Relaxed structures from a DFT study of interstitial O near the interface of SiO2 on Si0.5Ge0.5(001) strained to Si

They can include metastable forms and reference structures, such as a clean host or a free molecule. Learned potentials proposed many of the starting structures, and made any amorphous part.

A periodic cell (Ge44H6O70Si89, charge -2), relaxed in r2SCAN:
209
Lattice="10.8886 0 0 0 10.8886 0 0.5626 0.159 30.5215" pbc="T T T"
O 2.886 8.164 0.169
O 8.416 2.677 0.274
Si 1.716 7.093 0.625
Si 1.325 1.215 0.717
Si 4.374 4.169 0.658
Si 9.146 9.112 0.738
Si 3.95 9.331 0.651
Si 7.294 1.577 0.779
Si 7.515 7.351 0.754
Si 9.506 3.765 0.871
Si 2.792 5.397 1.913
Ge 5.635 8.221 1.947
Si 8.339 5.495 1.982
Ge 0.142 8.245 1.971
Si 2.819 10.874 2.028
Ge 5.725 2.825 2.057
Si 8.275 10.823 2.113
Ge 0.118 2.588 2.218
Ge 4.213 6.766 3.323
Ge 4.229 1.397 3.364
Si 1.531 4.067 3.416
Ge 9.719 6.795 3.429
Si 1.493 9.552 3.448
Si 7.039 4.17 3.473
Si 6.884 9.55 3.484
Ge 9.61 1.241 3.585
Si 2.894 2.76 4.799
Ge 5.566 5.431 4.837
Si 2.876 8.17 4.752
Si 8.307 8.19 4.791
Si 8.317 2.761 4.859
Ge 0.162 5.385 4.855
Ge 0.142 10.793 4.95
Ge 5.532 10.891 4.869
Ge 1.549 1.377 6.228
Ge 6.959 1.386 6.249
Si 4.198 4.078 6.239
Ge 1.565 6.803 6.215
Ge 6.976 6.826 6.225
Si 4.152 9.507 6.221
Si 9.657 4.059 6.263
Si 9.604 9.468 6.282
Si 2.864 5.408 7.64
Si 8.291 5.4 7.616
Ge 11.027 8.149 7.642
Ge 5.571 8.208 7.632
Si 2.833 10.843 7.626
Si 8.28 10.852 7.642
Ge 0.154 2.734 7.665
Ge 5.575 2.759 7.656
Ge 4.169 1.346 9.015
Si 6.975 4.084 9.047
Ge 9.633 6.753 9.034
Si 1.5 9.514 9.034
Ge 9.625 1.336 9.058
Si 1.54 4.07 9.054
Ge 4.195 6.798 9.051
Si 6.939 9.54 9.055
Si 2.874 2.73 10.446
Ge 11.014 5.363 10.448
Si 2.838 8.194 10.435
Si 8.283 8.157 10.397
Ge 5.539 10.879 10.446
Si 8.292 2.744 10.454
Ge 5.591 5.4 10.457
Ge 11.012 10.822 10.464
Ge 1.542 1.336 11.844
Ge 1.52 6.766 11.825
Si 9.586 9.468 11.813
Si 4.147 9.554 11.84
Ge 6.904 1.399 11.861
Si 9.641 4.045 11.875
Si 4.213 4.058 11.859
Ge 6.984 6.793 11.861
Si 2.885 5.397 13.227
Ge 10.942 8.092 13.201
Ge 5.546 8.215 13.181
Si 8.207 10.802 13.156
Ge 11.039 2.697 13.251
Si 8.315 5.389 13.277
Si 2.842 10.863 13.309
Ge 5.555 2.783 13.367
Ge 9.576 1.237 14.517
Si 1.438 9.417 14.549
Si 1.57 4.049 14.615
Ge 4.217 6.83 14.611
Si 6.894 9.517 14.616
Ge 9.616 6.752 14.742
Ge 4.16 1.369 14.794
Si 6.995 4.142 14.756
Si 10.907 10.682 15.855
Si 8.355 2.652 15.991
Si 2.771 8.148 15.982
Si 8.218 8.212 16.027
Ge 11.109 5.344 16.055
Ge 5.773 5.723 16.098
Ge 5.593 10.835 16.128
Si 3.011 2.977 16.173
O 1.076 0.823 16.564
Si 10.102 3.567 17.249
Si 4.203 4.582 17.329
Si 9.402 9.695 17.34
Si 7.276 1.105 17.381
Si 1.775 6.541 17.389
Si 3.968 9.583 17.363
Si 0.818 1.949 17.706
O 2.308 2.61 17.658
Ge 6.911 7.182 17.721
O 3.024 5.597 17.88
O 8.391 10.888 17.866
H 3.046 10.577 17.977
O 4.969 3.899 18.578
H 9.813 3.995 18.626
O 9.937 8.882 18.644
O 6.7 1.901 18.666
O 1.007 7.108 18.691
Si 5.354 8.587 18.918
O 0.371 1.179 19.049
O 7.6 4.358 18.962
Si 6.346 3.376 19.263
Si 7.903 5.9 19.526
O 9.486 6.368 19.462
Si 10.545 7.596 19.457
O 5.976 9.921 19.671
O 4.763 7.619 20.08
Si 11.015 1.264 20.655
O 6.009 3.177 20.806
O 7.14 5.979 20.883
O 11.064 8.16 20.869
O 9.426 1.317 21.024
O 0.853 2.623 21.107
O 4.691 0.925 21.18
Si 5.674 10.532 21.162
O 0.717 10.773 21.278
O 3.411 3.142 21.434
O 7.067 0.198 21.748
Si 4.848 2.466 21.675
Si 4.709 7.766 21.723
O 1.696 5.053 21.861
Si 10.872 9.422 21.857
Si 1.925 3.439 22.001
O 4.956 9.364 22.01
O 9.303 9.781 21.984
Si 8.625 0.348 22.071
O 3.167 7.362 22.086
O 8.813 6.82 22.447
O 5.746 6.938 22.572
Si 7.333 6.305 22.706
Si 2.404 6.151 22.829
O 5.337 2.616 23.204
O 7.099 4.671 23.165
O 0.634 9.137 23.295
O 1.685 2.875 23.497
O 8.79 0.944 23.56
O 3.532 5.294 23.623
O 1.35 6.706 23.918
Si 6.328 3.61 24.056
H 2.104 3.314 24.244
O 7.322 6.934 24.4
Si 0.58 8.02 24.459
O 7.264 2.588 24.928
O 9.985 7.704 24.918
Si 8.133 1.235 24.999
Si 4.011 5.142 25.142
O 5.389 4.335 25.182
Si 8.523 7.207 25.38
O 7.274 10.816 25.475
O 1.372 8.606 25.749
O 2.811 4.244 25.817
O 4.113 6.583 25.855
O 9.359 1.489 26.038
O 8.816 5.812 26.215
O 5.517 8.876 26.251
H 2.804 10.609 26.333
O 8.079 8.41 26.445
Si 6.973 9.575 26.488
O 0.786 2.729 26.643
Si 4.617 7.695 26.904
Si 2.159 9.414 26.889
Si 2.055 3.621 27.087
Si 10.203 2.254 27.163
O 3.3 8.424 27.526
O 9.426 3.598 27.647
Si 8.992 5.171 27.652
O 3.099 2.675 27.887
O 5.258 4.217 27.964
O 6.931 10.251 27.979
O 1.609 4.839 28.05
O 5.467 6.891 28.053
O 1.131 9.905 28.061
O 5.364 1.508 28.29
O 10.437 1.179 28.371
Si 4.553 2.878 28.547
O 7.604 5.29 28.479
O 10.145 6.023 28.453
Si 6.02 5.491 28.64
Si 6.156 0.294 29.021
Si 0.631 5.521 29.127
Si 11.073 10.742 29.058
O 9.938 9.756 29.691
O 1.469 6.717 29.826
H 7.755 7.294 29.85
O 5.104 10.272 29.866
O 7.237 0.988 30.001
O 4.417 3.161 30.145
O 11.095 4.408 30.222
O 5.699 5.448 30.246
H 2.45 2.299 30.261
O 1.004 0.293 30.388

A periodic cell (Ge44H6O70Si89, charge -2), relaxed in r2SCAN:
209
Lattice="10.8886 0 0 0 10.8886 0 0.5626 0.159 30.5215" pbc="T T T"
O 2.879 8.16 0.159
O 8.376 2.673 0.261
Si 4.394 4.114 0.609
Si 1.714 7.072 0.58
Si 3.936 9.335 0.634
Si 1.317 1.209 0.686
Si 7.289 1.527 0.738
Si 9.142 9.077 0.744
Si 7.501 7.333 0.754
Si 9.445 3.775 0.87
Si 2.812 5.378 1.852
Ge 0.145 8.207 1.95
Ge 5.627 8.228 1.927
Ge 5.71 2.764 2.024
Si 8.298 5.485 2.001
Si 2.804 10.871 2.011
Si 8.288 10.81 2.096
Ge 0.116 2.608 2.167
Ge 4.209 6.757 3.281
Ge 4.22 1.374 3.354
Si 1.54 4.072 3.374
Si 7.003 4.137 3.449
Ge 9.715 6.778 3.415
Si 1.484 9.537 3.419
Ge 9.626 1.246 3.544
Si 6.887 9.549 3.464
Si 2.883 8.166 4.72
Si 2.895 2.763 4.77
Si 8.323 2.756 4.825
Ge 0.179 5.386 4.83
Ge 5.554 5.425 4.804
Si 8.317 8.191 4.77
Ge 0.147 10.796 4.915
Ge 5.542 10.889 4.855
Ge 1.554 1.379 6.194
Ge 6.971 1.393 6.225
Si 4.198 4.083 6.215
Si 9.667 4.06 6.226
Ge 1.575 6.812 6.19
Ge 6.98 6.818 6.178
Si 4.164 9.5 6.193
Si 9.615 9.479 6.256
Ge 0.167 2.743 7.631
Ge 5.594 2.777 7.63
Si 2.879 5.424 7.617
Si 8.305 5.412 7.575
Ge 0.159 8.169 7.617
Ge 5.594 8.203 7.595
Si 2.849 10.853 7.588
Si 8.3 10.868 7.62
Ge 4.187 1.356 8.975
Ge 9.648 1.354 9.035
Si 1.553 4.083 9.018
Si 6.992 4.114 9.02
Ge 4.221 6.81 9.024
Ge 9.647 6.766 8.989
Si 1.524 9.537 9.012
Si 6.96 9.541 9.013
Si 2.896 2.746 10.403
Si 8.316 2.776 10.421
Ge 5.615 5.428 10.448
Ge 11.036 5.393 10.403
Si 2.88 8.223 10.404
Si 8.319 8.179 10.361
Ge 5.556 10.879 10.393
Ge 11.049 10.859 10.445
Ge 1.586 1.37 11.834
Ge 6.916 1.409 11.782
Si 4.224 4.066 11.825
Si 9.68 4.078 11.839
Ge 1.549 6.798 11.767
Ge 7.013 6.844 11.835
Si 9.63 9.491 11.777
Si 4.177 9.586 11.829
Si 8.237 10.845 13.08
Ge 11.091 2.749 13.231
Si 2.886 5.422 13.175
Si 8.362 5.439 13.225
Ge 11.037 8.159 13.164
Ge 5.595 8.275 13.18
Ge 5.544 2.735 13.3
Si 2.886 10.905 13.316
Ge 9.628 1.249 14.44
Ge 4.203 6.868 14.528
Si 1.603 4.104 14.63
Si 7.021 4.09 14.586
Si 1.518 9.46 14.584
Si 6.926 9.648 14.595
Ge 9.696 6.822 14.66
Ge 4.187 1.38 14.857
Si 10.941 10.742 15.843
Si 8.395 2.68 15.867
Ge 5.738 5.598 15.859
Si 8.318 8.324 15.887
Si 2.921 8.235 16.012
Ge 11.145 5.442 16.052
Si 3.014 3.01 16.227
Ge 5.638 10.88 16.235
O 1.017 0.947 16.588
Si 10.037 3.68 17.187
Si 4.252 4.622 17.328
Ge 6.965 7.054 17.261
Si 9.419 9.787 17.329
Si 7.348 1.266 17.401
Si 1.86 6.638 17.362
Si 4.26 9.409 17.551
Si 0.75 2.065 17.736
O 2.248 2.709 17.697
O 8.44 0.115 17.873
O 3.084 5.658 17.852
H 3.271 10.393 18.119
H 9.479 4.102 18.487
O 5.075 4.076 18.615
O 10.005 8.99 18.629
O 6.977 2.243 18.663
O 1.089 7.212 18.673
O 11.186 1.304 19.084
Si 5.844 8.247 19.122
Si 7.954 6.294 19.227
Si 6.383 3.564 19.425
Si 10.635 7.713 19.425
O 9.564 6.491 19.505
O 7.469 4.766 19.609
O 6.095 9.801 19.706
O 7.194 7.519 19.977
O 4.686 7.504 20.051
Si 10.972 1.308 20.691
O 5.903 3.093 20.874
O 11.1 8.206 20.891
O 4.712 0.73 21.127
O 9.392 1.27 21.094
O 0.768 2.651 21.224
Si 5.743 10.368 21.179
O 0.745 10.824 21.262
O 3.354 2.934 21.52
Si 4.795 2.248 21.695
Si 4.685 7.623 21.669
O 7.084 10.971 21.847
O 1.746 4.993 21.934
Si 10.968 9.476 21.882
Si 1.91 3.374 22.116
O 3.162 7.31 22.132
O 5.091 9.162 22.052
O 9.386 9.748 22.108
Si 8.632 0.289 22.157
O 5.731 6.616 22.378
Si 2.425 6.099 22.914
O 5.298 2.232 23.228
O 0.776 9.185 23.3
O 6.767 4.44 23.513
O 8.775 0.913 23.638
O 1.675 2.868 23.622
O 3.538 5.307 23.742
Si 6.435 6.031 23.713
O 1.32 6.716 23.922
O 7.788 6.903 23.996
Si 6.028 3.211 24.298
H 2.076 3.358 24.367
Si 0.699 8.088 24.486
O 10.061 7.824 24.906
O 5.529 6.131 25.026
Si 8.098 1.064 25.089
O 7.109 2.328 25.121
Si 4.068 5.182 25.294
Si 8.656 7.182 25.325
O 4.948 3.755 25.35
O 7.27 10.592 25.447
O 2.612 4.278 25.761
O 1.483 8.657 25.771
O 9.309 1.355 26.132
O 8.874 5.748 26.07
O 5.408 8.717 26.24
O 3.633 6.414 26.357
O 7.96 8.223 26.373
H 2.815 10.707 26.398
Si 6.86 9.409 26.481
O 0.757 2.626 26.702
Si 4.471 7.615 27.036
Si 2.188 9.504 26.953
Si 2.04 3.569 27.052
Si 10.165 2.2 27.203
O 9.377 3.575 27.585
Si 9.025 5.161 27.558
O 3.303 8.569 27.684
O 3.174 2.642 27.77
O 5.351 4.215 27.954
O 1.064 9.975 28.038
O 6.861 10.122 27.954
O 5.433 1.495 28.242
O 1.629 4.677 28.163
O 5.439 6.911 28.168
O 10.219 6.016 28.279
O 7.649 5.394 28.37
O 10.35 1.198 28.479
Si 4.6 2.868 28.463
Si 6.066 5.501 28.643
Si 6.157 0.25 28.984
Si 0.636 5.507 29.088
Si 11.021 10.746 29.093
O 9.913 9.712 29.692
O 1.469 6.72 29.771
H 7.772 7.276 29.844
O 5.076 10.296 29.858
O 7.279 0.904 29.953
O 4.415 3.146 30.069
H 2.44 2.234 30.171
O 10.966 4.505 30.222
O 5.822 5.369 30.259
O 0.962 0.256 30.43

A periodic cell (Ge44H6O70Si89, charge -1, net moment 1 μB), relaxed in r2SCAN:
209
Lattice="10.8886 0 0 0 10.8886 0 0.5626 0.159 30.5215" pbc="T T T"
O 2.883 8.165 0.165
O 8.409 2.678 0.271
Si 1.713 7.093 0.622
Si 3.948 9.332 0.649
Si 1.323 1.224 0.718
Si 4.376 4.166 0.657
Si 9.146 9.111 0.739
Si 7.293 1.572 0.778
Si 7.511 7.352 0.755
Si 9.496 3.771 0.866
Si 2.794 5.4 1.909
Ge 5.633 8.224 1.948
Si 8.334 5.498 1.985
Ge 0.142 8.243 1.971
Si 2.817 10.878 2.025
Ge 5.725 2.821 2.057
Si 8.278 10.825 2.114
Ge 0.117 2.602 2.212
Ge 4.213 6.768 3.321
Ge 4.228 1.396 3.365
Si 1.531 4.074 3.417
Ge 9.718 6.795 3.429
Si 1.492 9.555 3.445
Si 7.035 4.171 3.473
Si 6.884 9.553 3.485
Ge 9.615 1.247 3.579
Si 2.894 2.762 4.8
Ge 5.565 5.435 4.838
Si 2.877 8.173 4.752
Si 8.308 8.191 4.794
Si 8.319 2.762 4.859
Ge 0.164 5.392 4.857
Ge 0.144 10.799 4.947
Ge 5.533 10.895 4.87
Ge 1.549 1.38 6.228
Ge 6.96 1.39 6.249
Si 4.199 4.082 6.24
Ge 1.566 6.809 6.216
Ge 6.975 6.827 6.225
Si 4.154 9.51 6.221
Si 9.659 4.063 6.262
Si 9.607 9.475 6.28
Si 2.866 5.415 7.641
Si 8.294 5.405 7.619
Ge 0.141 8.155 7.644
Ge 5.573 8.211 7.633
Si 2.835 10.848 7.628
Si 8.283 10.858 7.644
Ge 0.156 2.737 7.666
Ge 5.578 2.764 7.657
Ge 4.173 1.351 9.016
Ge 9.638 6.758 9.034
Si 1.502 9.52 9.038
Ge 9.629 1.341 9.06
Si 1.542 4.075 9.054
Si 6.977 4.089 9.051
Ge 4.199 6.802 9.053
Si 6.942 9.544 9.054
Si 2.877 2.735 10.447
Ge 11.019 5.37 10.449
Si 2.842 8.199 10.439
Si 8.287 8.162 10.397
Ge 5.542 10.884 10.447
Si 8.295 2.747 10.458
Ge 5.594 5.407 10.462
Ge 11.015 10.83 10.468
Ge 1.546 1.343 11.847
Ge 1.525 6.771 11.828
Si 9.588 9.474 11.814
Si 4.153 9.56 11.843
Ge 6.907 1.402 11.863
Si 4.215 4.063 11.86
Si 9.646 4.052 11.875
Ge 6.989 6.801 11.862
Si 2.89 5.403 13.232
Ge 10.947 8.1 13.2
Ge 5.556 8.224 13.184
Si 8.211 10.807 13.16
Ge 11.044 2.706 13.253
Si 8.321 5.396 13.277
Si 2.848 10.87 13.31
Ge 5.557 2.786 13.367
Ge 9.581 1.244 14.515
Si 1.443 9.424 14.548
Si 1.574 4.056 14.62
Ge 4.227 6.838 14.611
Si 6.898 9.525 14.627
Si 7.003 4.142 14.749
Ge 9.625 6.758 14.742
Ge 4.163 1.374 14.799
Si 10.916 10.695 15.851
Si 8.357 2.655 15.991
Si 2.778 8.155 15.978
Si 8.236 8.222 16.031
Ge 11.114 5.354 16.061
Ge 5.778 5.715 16.093
Ge 5.597 10.847 16.141
Si 3.012 2.979 16.176
O 1.083 0.836 16.564
Si 10.101 3.576 17.248
Si 4.206 4.583 17.327
Si 9.415 9.713 17.341
Si 7.284 1.115 17.392
Si 1.79 6.549 17.385
Si 3.968 9.588 17.364
Si 0.82 1.961 17.704
O 2.309 2.621 17.667
Ge 6.91 7.188 17.708
O 3.036 5.605 17.885
O 8.397 10.896 17.878
H 3.05 10.569 18.004
O 4.973 3.902 18.582
H 9.79 3.996 18.624
O 6.721 1.91 18.69
O 1.035 7.128 18.696
O 9.961 8.909 18.654
Si 5.353 8.576 18.908
O 0.367 1.183 19.044
O 7.585 4.38 19.035
Si 6.336 3.374 19.28
Si 10.576 7.622 19.447
Si 7.923 5.932 19.505
O 9.506 6.396 19.479
O 5.982 9.895 19.683
O 4.778 7.589 20.074
Si 11.003 1.257 20.644
O 5.976 3.188 20.825
O 7.26 6.061 20.931
O 11.061 8.153 20.889
O 9.415 1.272 21.017
O 0.812 2.622 21.119
O 4.705 0.903 21.185
Si 5.679 10.505 21.17
O 0.734 10.778 21.269
O 3.379 3.101 21.448
Si 4.825 2.445 21.681
Si 4.673 7.752 21.704
O 7.076 0.135 21.776
O 1.675 5.033 21.874
Si 10.915 9.432 21.866
Si 1.896 3.416 22.015
O 4.949 9.334 22.014
O 9.338 9.757 22.043
Si 8.632 0.318 22.088
O 3.139 7.342 22.065
O 8.802 6.711 22.445
O 5.693 6.891 22.565
Si 7.232 6.244 22.702
Si 2.394 6.13 22.829
O 5.31 2.591 23.215
O 7.059 4.642 23.16
O 0.702 9.14 23.295
O 1.652 2.86 23.512
O 8.79 0.951 23.561
O 3.532 5.285 23.619
O 1.358 6.698 23.929
Si 6.293 3.576 24.072
H 2.076 3.291 24.261
O 7.412 6.957 24.292
Si 0.606 8.025 24.459
O 9.976 7.699 24.81
O 7.258 2.584 24.931
Si 8.132 1.232 25.002
Si 3.991 5.136 25.148
O 5.378 4.338 25.183
Si 8.545 7.222 25.37
O 7.26 10.815 25.461
O 2.795 4.238 25.813
O 4.106 6.583 25.846
O 1.329 8.587 25.789
O 9.352 1.482 26.042
O 8.802 5.828 26.191
O 5.518 8.856 26.235
H 2.784 10.596 26.3
O 8.076 8.42 26.4
Si 6.958 9.582 26.48
O 0.783 2.721 26.647
Si 4.606 7.691 26.906
Si 2.146 9.418 26.9
Si 2.052 3.611 27.095
Si 10.197 2.253 27.166
O 3.295 8.429 27.521
O 9.417 3.608 27.616
Si 8.993 5.18 27.636
O 3.108 2.668 27.878
O 5.266 4.212 27.958
O 5.458 6.885 28.047
O 6.926 10.243 27.97
O 1.614 4.833 28.052
O 1.133 9.928 28.07
O 5.371 1.504 28.285
O 10.421 1.185 28.378
O 10.157 6.035 28.408
Si 4.559 2.873 28.546
O 7.605 5.308 28.455
Si 6.019 5.488 28.639
Si 6.157 0.289 29.022
Si 0.629 5.527 29.117
Si 11.064 10.752 29.07
O 9.933 9.753 29.689
O 1.464 6.721 29.819
H 7.757 7.294 29.849
O 5.103 10.265 29.858
O 7.243 0.977 29.997
O 4.418 3.161 30.141
H 2.445 2.295 30.249
O 11.065 4.419 30.201
O 5.709 5.441 30.243
O 0.986 0.303 30.401

A periodic cell (Ge44H6O70Si89), relaxed in r2SCAN:
209
Lattice="10.8886 0 0 0 10.8886 0 0.5626 0.159 30.5215" pbc="T T T"
O 2.87 8.153 0.158
O 8.384 2.669 0.278
Si 1.702 7.081 0.621
Si 1.314 1.211 0.71
Si 4.375 4.128 0.663
Si 3.938 9.315 0.652
Si 7.286 1.547 0.789
Si 7.498 7.336 0.774
Si 9.141 9.082 0.761
Si 9.459 3.766 0.888
Si 2.792 5.384 1.897
Si 8.313 5.488 2.013
Ge 0.139 8.224 1.985
Ge 5.622 8.218 1.958
Si 2.813 10.874 2.02
Ge 5.715 2.792 2.069
Si 8.281 10.81 2.123
Ge 0.11 2.597 2.202
Ge 4.203 6.758 3.32
Ge 4.216 1.383 3.376
Si 1.526 4.069 3.412
Ge 9.711 6.786 3.443
Si 1.487 9.552 3.443
Si 7.016 4.158 3.484
Si 6.878 9.548 3.491
Ge 9.614 1.244 3.579
Si 2.874 8.173 4.748
Si 2.888 2.763 4.801
Ge 5.554 5.433 4.841
Si 8.306 8.192 4.801
Si 8.318 2.76 4.859
Ge 0.166 5.388 4.862
Ge 0.144 10.8 4.946
Ge 5.532 10.893 4.878
Ge 1.545 1.383 6.229
Si 4.193 4.085 6.243
Ge 1.566 6.815 6.216
Ge 6.97 6.828 6.223
Si 4.152 9.509 6.221
Ge 6.96 1.395 6.251
Si 9.657 4.064 6.262
Si 9.608 9.481 6.282
Si 2.868 5.427 7.643
Si 8.295 5.413 7.614
Ge 0.148 8.168 7.643
Ge 5.575 8.216 7.631
Si 2.837 10.855 7.624
Si 8.288 10.87 7.644
Ge 0.157 2.745 7.665
Ge 5.584 2.776 7.658
Ge 4.176 1.362 9.007
Si 1.543 4.087 9.048
Ge 9.643 6.768 9.023
Si 1.507 9.535 9.041
Si 6.944 9.554 9.046
Ge 9.631 1.355 9.063
Si 6.979 4.108 9.053
Ge 4.202 6.816 9.056
Si 2.885 2.751 10.434
Ge 11.028 5.389 10.44
Si 2.853 8.22 10.441
Si 8.299 8.178 10.38
Ge 5.547 10.899 10.434
Si 8.305 2.773 10.457
Ge 5.599 5.429 10.468
Ge 11.026 10.854 10.471
Ge 1.561 1.373 11.847
Ge 6.906 1.425 11.842
Ge 1.531 6.791 11.822
Si 9.594 9.491 11.8
Si 4.163 9.587 11.844
Si 4.212 4.08 11.854
Si 9.665 4.077 11.874
Ge 7.006 6.832 11.854
Si 8.218 10.839 13.129
Si 2.888 5.42 13.229
Ge 10.962 8.13 13.189
Ge 5.585 8.266 13.179
Ge 11.074 2.746 13.259
Si 8.344 5.434 13.265
Si 2.864 10.906 13.314
Ge 5.552 2.797 13.35
Ge 9.606 1.256 14.476
Si 1.455 9.458 14.538
Ge 4.249 6.859 14.57
Si 6.906 9.601 14.621
Si 1.585 4.098 14.66
Si 7.022 4.146 14.697
Ge 9.649 6.795 14.737
Ge 4.166 1.415 14.82
Si 10.934 10.736 15.845
Si 8.38 2.67 15.929
Si 2.813 8.181 15.931
Ge 5.778 5.689 16.034
Si 8.278 8.308 15.986
Ge 11.119 5.406 16.106
Si 3.017 3.009 16.226
Ge 5.621 10.916 16.173
O 1.08 0.908 16.548
Si 10.071 3.605 17.238
Si 3.984 9.608 17.336
Si 7.324 1.208 17.409
Si 4.238 4.614 17.358
Si 1.847 6.612 17.374
Si 9.432 9.783 17.351
Ge 6.905 7.224 17.562
Si 0.801 1.998 17.718
O 2.291 2.661 17.714
O 3.078 5.659 17.892
O 8.414 10.963 17.902
H 3.058 10.55 18.026
H 9.594 3.962 18.586
O 6.86 2.092 18.703
O 5.033 4.023 18.65
O 1.164 7.287 18.688
O 9.988 8.973 18.666
Si 5.343 8.535 18.852
O 11.229 1.172 19.032
Si 8.044 6.134 19.323
O 9.663 6.381 19.294
Si 6.353 3.469 19.396
Si 10.654 7.677 19.393
O 7.54 4.588 19.451
O 5.978 9.815 19.686
O 4.73 7.514 19.986
Si 10.974 1.196 20.628
O 7.528 7.011 20.647
O 5.907 3.113 20.895
O 11.009 8.101 20.913
O 9.39 1.173 21.018
O 0.761 2.553 21.15
O 4.709 0.756 21.241
Si 5.701 10.369 21.191
O 0.731 10.719 21.24
O 3.333 2.936 21.535
Si 4.631 7.62 21.606
Si 4.79 2.3 21.733
O 8.169 6.294 21.782
O 7.086 10.889 21.808
O 1.666 4.932 21.886
Si 10.937 9.392 21.887
O 3.11 7.239 22.015
O 5.024 9.144 22.023
Si 8.629 0.253 22.128
Si 1.849 3.313 22.061
O 9.374 9.709 22.171
O 5.595 6.59 22.397
Si 2.381 6.042 22.822
Si 7.009 6.081 22.955
O 5.286 2.424 23.272
O 6.988 4.51 23.34
O 0.776 9.086 23.291
O 8.735 0.975 23.565
O 1.559 2.8 23.564
O 3.522 5.224 23.635
O 1.351 6.63 23.917
Si 6.189 3.39 24.205
H 1.941 3.252 24.323
O 7.436 6.95 24.251
Si 0.614 7.967 24.444
O 9.948 7.631 24.673
Si 8.128 1.151 25.044
O 7.185 2.465 25.071
Si 3.91 5.071 25.184
O 5.25 4.187 25.252
Si 8.578 7.182 25.372
O 7.288 10.704 25.452
O 2.671 4.242 25.826
O 4.124 6.524 25.841
O 1.25 8.486 25.825
O 9.364 1.409 26.053
O 8.797 5.763 26.131
O 5.534 8.775 26.244
H 2.726 10.506 26.227
O 8.094 8.35 26.395
Si 6.962 9.513 26.506
O 0.767 2.668 26.706
Si 4.591 7.635 26.924
Si 2.103 9.358 26.893
Si 2.035 3.561 27.144
Si 10.176 2.197 27.197
O 3.27 8.38 27.497
O 9.375 3.558 27.592
Si 8.999 5.139 27.606
O 3.153 2.624 27.831
O 5.306 4.17 27.965
O 6.937 10.191 27.978
O 1.648 4.76 28.143
O 5.429 6.839 28.071
O 1.116 9.905 28.059
O 5.399 1.465 28.279
O 10.197 5.998 28.306
O 10.381 1.139 28.412
O 7.62 5.33 28.418
Si 4.585 2.834 28.545
Si 6.034 5.453 28.655
Si 6.168 0.249 29.034
Si 0.621 5.515 29.126
Si 11.051 10.709 29.09
O 9.932 9.7 29.7
O 1.438 6.728 29.812
O 5.101 10.229 29.847
H 7.755 7.278 29.865
O 7.254 0.935 30.004
O 4.414 3.131 30.132
H 2.415 2.273 30.216
O 10.986 4.447 30.206
O 5.745 5.389 30.255
O 0.989 0.266 30.404
